Crystal, Space group, Case, Method, Remark, Surface energy [J/m2]
trigonal Li₂TiN₂(112̄0) slab, No. 164, 4.6 Å film, PBEsol, -, 2.09
rhombohedral Sr₂CuSi(112̄0) slab, No. 160, 6.2 Å film, r²SCAN+SOC, doubtful: it includes the strain energy of another functional's geometry, 0.72
tetragonal TiSiO₄ (titanium orthosilicate), No. 113, "(100) surface, 8.7 Å film", r²SCAN+D3(BJ)-ATM, -, 1.09
cubic MgRhPdZn(110) slab, No. 216, 6.4 Å film, PET-OMAD-S (machine-learned potential), -, 1.54
monoclinic Ni₃Cu₇(100) slab, No. 12, 12.4 Å film, r²SCAN, -, 2.27
AgAsO3, C2/m, "(110) surface, 4.1 Å film", r²SCAN, doubtful: it includes the strain energy of another functional's geometry, 0.41
tetragonal Hf₃Zn₂(101) slab, No. 123, 12.7 Å film, PET-MAD-S 1.6 (machine-learned potential), -, 2.01
hexagonal ZrAuIn(112̄0) slab, No. 186, 6.9 Å film, TM, doubtful: it includes the strain energy of another functional's geometry, 1.81
tetragonal Ru₃PtGeSi₃(110) slab, No. 99, 10.6 Å film, MACE-MPA-0 (machine-learned potential), -, 0.90
PaCl4, I41/amd, "(001) surface, 9.4 Å film", r²SCAN, doubtful: it includes the strain energy of another functional's geometry, 0.19
NiAs-type niobium monosulfide(112̄0) slab, No. 194, 6.5 Å film, r²SCAN, -, 1.02
rhombohedral Ge₄C(112̄0) slab, No. 166, 5.6 Å film, PBEsol, -, 0.61
cubic Mn₂FeGa(110) slab, No. 225, 4.1 Å film, SOGGA, doubtful: it includes the strain energy of another functional's geometry, 2.39
tetragonal TiV₃(100) slab, No. 129, 7.5 Å film, MEAM (force field), -, 2.79
hexagonal NbNi₂Al(112̄0) slab, No. 194, 10.0 Å film, HSE06, doubtful: it includes the strain energy of another functional's geometry, 2.46
tetragonal TiCuSb(001) slab, No. 139, 13.4 Å film, PET-OMAD-S (machine-learned potential), -, 0.82
Ag2In3, C2/m, "(100) surface, 13.5 Å film", MACE-MPA-0 (machine-learned potential), -, 0.38
hexagonal ScPdP(101̄0) slab, No. 189, 5.7 Å film, HSE06, doubtful: it includes the strain energy of another functional's geometry, 1.77
TiRuRhZn, F-43m, "(110) surface, 4.3 Å film", r²SCAN, -, 2.19
NaLaTiO4, P4/nmm, "(100) surface, 7.5 Å film", HSE06, -, 0.86
orthorhombic MgCd₂SSe₂(100) slab, No. 71, 7.8 Å film, BLYP, doubtful: it includes the strain energy of another functional's geometry, 0.34
tetragonal ScSbSe(110) slab, No. 129, 10.7 Å film, r²SCAN, -, 0.45
hexagonal Ti₂TaCu₆(112̄0) slab, No. 191, 10.9 Å film, SG4, doubtful: it includes the strain energy of another functional's geometry, 2.51
rhombohedral Ba₂Pt₂Al(112̄0) slab, No. 166, 8.7 Å film, r²SCAN, -, 0.63
tetragonal MgZnO₂(100) slab, No. 115, 8.1 Å film, rigid-ion Morse (force field), -, 1.28
trigonal Y₃Co₂(101̄1) slab, No. 164, 9.8 Å film, PBEsol, -, 1.19
orthorhombic WMoC₂(100) slab, No. 44, 5.8 Å film, PBEsol, -, 3.95
monoclinic Nb₄Ru(100) slab, No. 12, 12.9 Å film, MACE-MPA-0 (machine-learned potential), -, 2.63
NiZrP2, P4/nmm, "(100) surface, 3.6 Å film", PBEsol, -, 1.69
trigonal Pd₄Cu₃Al₂(101̄1) slab, No. 164, 9.9 Å film, BEEF-vdW, doubtful: it includes the strain energy of another functional's geometry, 1.70
tetragonal FeCoPtNi(100) slab, No. 119, 5.5 Å film, r²SCAN, -, 2.43
D024 ZrPd₃(0001) slab, No. 194, 11.5 Å film, EAM (force field), -, 1.58